First-principles data

Task: estimate the r2SCAN meta-GGA result for Al4C2SSe in #82.
Answer: hole effective mass (harmonic mean over directions) 0.465 m_0

Task: estimate the r2SCAN meta-GGA result for SnCdK2S4 in #121.
Answer: hole effective mass (harmonic mean over directions) 1.146 m_0

Task: estimate the HSE06 hybrid DFT result for SnIn2CdO6 in #148 (remark: doubtful).
Answer: hole effective mass (harmonic mean over directions) 1.640 m_0

Task: estimate the DFT-LDA result for GaAlK2Se4 in #82.
Answer: hole effective mass (harmonic mean over directions) 0.548 m_0, highest zone-center phonon frequency of the computed cell 376.3 1/cm and ΔE_mix vs. I-42d KGaSe2 and I-42d KAlSe2 -0.173 meV per atom

Q: What does WC give for LaBiAl2O6 in R3 (remark: doubtful)?
A: The hole effective mass (harmonic mean over directions) is 2.415 m_0.

Q: What does DFT (PBEsol) give for AgCuAl2Se4 in I-4?
A: The hole effective mass (harmonic mean over directions) is 0.356 m_0, the Voigt–Reuss–Hill shear modulus is 23.38 GPa, the Young's modulus (Voigt–Reuss–Hill average) is 62.89 GPa, the C11 is 88.04 GPa and the C12 is 56.95 GPa.

Task: estimate the AM05 result for GeBiO2I in #107.
Answer: hole effective mass (harmonic mean over directions) 1.809 m_0

Task: estimate the DFT-LDA result for Bi2Sr3O8 in #166.
Answer: hole effective mass (harmonic mean over directions) 0.878 m_0

Task: estimate the HISS+SOC result for Sn4SrS5 in #71.
Answer: hole effective mass (harmonic mean over directions) 0.121 m_0

Task: estimate the LDA+U result for NaBZrO4 in #82.
Answer: hole effective mass (harmonic mean over directions) 2.895 m_0

Task: estimate the DFT (PBEsol) result for TaLaBa2S6 in #148 (remark: doubtful).
Answer: hole effective mass (harmonic mean over directions) 0.446 m_0

Task: estimate the r²SCAN+rVV10 result for LaSbS2F2 in #31.
Answer: hole effective mass (harmonic mean over directions) 1.249 m_0

Q: What does r2SCAN meta-GGA give for MoVNbO8 in #8?
A: The hole effective mass (harmonic mean over directions) is 2.208 m_0 and the highest zone-center phonon frequency of the computed cell is 984.9 1/cm.

Q: What does AM05 give for Sn2GeSiO8 in C2/m?
A: The hole effective mass (harmonic mean over directions) is 1.378 m_0.

Q: What does TASK give for LiKSe in #187 (remark: doubtful)?
A: The hole effective mass (harmonic mean over directions) is 1.104 m_0.

Task: estimate the DFT-LDA result for PbBa2F6 in #71.
Answer: hole effective mass (harmonic mean over directions) 3.091 m_0